DFT results

Mn at the Σ9 (111)/(-1-15) asymmetric [1-10] tilt boundary of an fcc Cu bicrystal, on the Cu site under the strongest compression, 1 solute/1.00 nm²; DFT (r2SCAN) (remark: this method missed its lab check); E_seg vs. substitutional solute in bulk Cu (E_seg < 0: segregation favored): 0.22 eV
zirconium at the coincidence-lattice interface of copper (111) with the tantalum-terminated (0001) face of WC-type TaN, substituting for Cu 1.1 Å from the interface plane, one solute atom per 0.66 nm², matched at 4:3 surface cells, rotated by 30°, TaN strained by -0.6% and -0.6%; DFT (r2SCAN) (remark: not checked against measurements; an idealized interface, with no sites tried inside the TaN); E_seg vs. substitutional solute in bulk Cu (E_seg < 0: segregation favored): 0.25 eV
Al at the coincidence interface of Cu(111) with Ti-terminated TiN(111), substituting for Cu 1.1 Å from the interface plane, one solute atom per 0.66 nm², matched at 4:3 surface cells, rotated by 30°, TiN strained by -2.4% and -2.4%; DFT (r2SCAN) (remark: not checked against measurements; an idealized interface, with no sites tried inside the TiN); E_seg vs. substitutional solute in bulk Cu (E_seg < 0: segregation favored): -0.16 eV